First-principles data

MgTiCu4 [F-43m] by r²SCAN => density of states N(E) averaged over approximately EF ± 0.4 eV 0.623 states/eV per atom
Ni6AuAg3InSn [P3m1] by GGA-PBEsol => density of states N(E) averaged over approximately EF ± 0.4 eV 1.035 states/eV per atom, isotropic shear modulus μ (Hill approximation) 44.45 GPa, Hill-averaged Young's modulus 119.8 GPa, elastic modulus C11 191.6 GPa, elastic modulus C12 101.3 GPa, elastic modulus C13 92.27 GPa
PdAu14In [Amm2], neutral Au vacancy (site 2 of 7), 32-atom cell by r²SCAN => density of states N(E) averaged over approximately EF ± 0.4 eV 0.266 states/eV per atom
YPd3Au4 [C2/m], neutral Y-on-Pd antisite (next to 8 Au and 4 Pd), 32-atom cell by rMS-RPBEl => density of states N(E) averaged over approximately EF ± 0.4 eV 0.440 states/eV per atom
Pt4Cu2Al9 [P3m1], Al-site Hg (HgAl) (site 6 of 9), substitution level 1/27 by GGA-PBEsol => density of states N(E) averaged over approximately EF ± 0.4 eV 0.203 states/eV per atom
In4Ga3BSb8 [P3m1] by GGA-PBEsol => density of states N(E) averaged over approximately EF ± 0.4 eV 0.112 states/eV per atom, mixing energy relative to InBSb2 and InGaSb2 in the P3m1 structure -1.928 meV atom⁻¹
Ti5NbC2N4 [P3m1] by HSE12s => density of states N(E) averaged over approximately EF ± 0.4 eV 0.265 states/eV per atom
ReIr4 [I4/m] by LAK => density of states N(E) averaged over approximately EF ± 0.4 eV 0.803 states/eV per atom